DFT results

Crystal, Symmetry, experiment, Method, Shear modulus [GPa], Young's modulus [GPa]
CsCu2VSe4, Ama2, -, r2SCAN, 10, 25
Ba2CoSi, R3m, -, r2SCAN, 7, 17
NaGaSe2, I4/mcm, -, r2SCAN, 14, 37
CsSc3Te5, Pnma, -, r2SCAN+rVV10, 19, 48
TiO2, I4/m, "TiO2 (phase not stated): Young's modulus = 283 GPa (298 K, isotropic average from single-crystal elastic constants); TiO2 (rutile, P42/mnm): shear modulus = 111.5 GPa (polycrystal, 298 K)", PBEsol, 56, 150
Mg3CTe, Pm-3m, -, r2SCAN+rVV10, 60, 142
CaP2O6N2H6, P2_1/c, -, r2SCAN+rVV10, 30, 74
CaAs2, P2_1/m, -, r2SCAN+rVV10, 34, 84
Sc4AsTe3, Cmmm, -, r2SCAN+rVV10, 43, 107
BeSnF6, R-3, -, r2SCAN, 47, 105
TaNi2Be, P63/mmc, -, PBEsol, 74, 200
orthorhombic Mn2B, -, -, r2SCAN, 181, 427
Rh2SnTe, P21/m, -, r2SCAN+rVV10, 58, 153
NdAl3C3, R3m, -, r2SCAN+rVV10, 119, 285
Ni16CoSi7O32, Cm, -, r2SCAN+U, 81, 208
CsTa13Nb8Si14N42, P-6, -, r2SCAN, 48, 122